Calculated properties

Crystal & Symmetry & System & Functional & Remark & Result \\
\hline
TiSi & - & (100) film, about 11 Å thick & GGA-PBEsol & - & work function φ 3.92 eV \\
orthorhombic ordered Hf0.5Zr0.5O2 & #59 & (010) face, 3.6 Å film & SevenNet-l3i5 (machine-learned potential) & - & surface energy σ 0.81 J m⁻² \\
MgCdSe2 & I-42d & (110) surface, 10.6 Å film & PBE+D3(BJ) & - & E_vac − E_CBM 3.85 eV \\
monoclinic ordered GeSe0.5Te0.5 & #8 & - & r²SCAN & - & a 7.655 angstrom; unit cell dimension b 4.064 angstrom; c 6.990 angstrom; calculated density 5.655 g/cm³; average nearest-neighbor distance 2.666 angstrom; conventional-cell β 108.2 ° \\
triclinic HgSbS3 & #2 & sheet, 2 layers & PBE+D3(BJ) & - & average nearest-neighbor distance 2.389 angstrom; vertical distance between the top and bottom atoms 12.15 angstrom; mean layer spacing 6.985 angstrom \\
MgZn3O4 & Amm2 & - & DFT-LDA & - & a 3.231 angstrom; unit cell dimension b 7.702 angstrom; c 7.692 angstrom; calculated density 4.936 g/cm³; average nearest-neighbor distance 1.922 angstrom; shortest nearest-neighbor distance 1.917 angstrom \\
Sb2STe2 & P1 & neutral Te-on-S antisite (site 1 of 3), 30-atom cell & PBE+D3(BJ) & - & mean outward relaxation of the nearest neighbours around the defect 0.073 angstrom; maximum change in position of a host atom 0.167 angstrom \\
HfZrS4 & Pc & - & GGA-PBE & - & electron band mass 0.84 mₑ \\
hexagonal SnAuY & #186 & Cd substitutional on Au, 25% Cd & r²SCAN & - & DOS within ~0.4 eV of EF 0.301 states/eV per atom \\
rhombohedral Sc2Se2Te & #166 & sheet, 1 layer & PET-OMat-S (machine-learned potential) & doubtful: it includes the strain energy of another functional's geometry & ΔEf -1.49 eV per atom \\
SiC & I-4m2 & P substituting for C, under +1% of biaxial strain in the (001) plane, 1 in 16 & GGA-PBE & doubtful & net spin magnetization integrated over the cell 0.339 μB; maximum site-projected spin moment 0.003 μB \\
orthorhombic ordered Hf0.5Ti0.5O2 & #31 & (100) face, 3.9 Å film & GGA-PBEsol & - & average nearest-neighbor distance 1.838 angstrom; geometric slab thickness excluding atomic radii 2.456 angstrom; shortest nearest-neighbor distance 1.807 angstrom \\
monoclinic ordered SnS1.5Se0.5 & #8 & sheet, 2 layers & PBEsol+D3(BJ) & doubtful & E_vac − E_CBM 5.21 eV \\
monoclinic Sn3S2Se4 & #12 & - & HSE06@PBE & - & computed min. direct gap 1.442 eV \\
ZnSnSb2 (zinc tin antimonide) & - & (001) film, about 14 Å thick & GGA-PBEsol & - & work function φ 4.59 eV \\
tetragonal BeLiAs & #129 & (100) face, 9.4 Å film & HSE06@PBE & - & E_vac − E_CBM 2.84 eV \\